Computed values

crystal & space group & functional & result \\
\hline
Ni$_2$PdIn & P4/mmm & DFT-PBEsol & density of states within about 0.2 eV of the Fermi energy 0.998 states/eV per atom; near-E$_F$ spin polarization -45.30 %; polycrystalline shear modulus in the Voigt-Reuss-Hill approximation 65.02 GPa; E$_{VRH}$ 173.5 GPa; C$_{11}$ 232.5 GPa; C$_{12}$ 150.7 GPa \\
Sc4Zn3Mg & R-3m & DFT-r2SCAN & density of states within about 0.2 eV of the Fermi energy 0.785 states/eV per atom \\
BaCoIrO$_6$ & P312 & DFT-r2SCAN & formation energy -1.5 eV atom⁻¹ \\
PdInSb & P4/nmm & OFR2 & calculated bandgap energy 0.0 eV \\